Simulation summary

r²SCAN with HSE06's shift predicts that a-Ti<sub>0.48</sub>Al<sub>0.4</sub>Hf<sub>0.12</sub>O<sub>1.8</sub> (remark: a learned potential made the glass) has a computed Tauc gap of 4.11 eV and a refractive index at 633 nm of 2.109.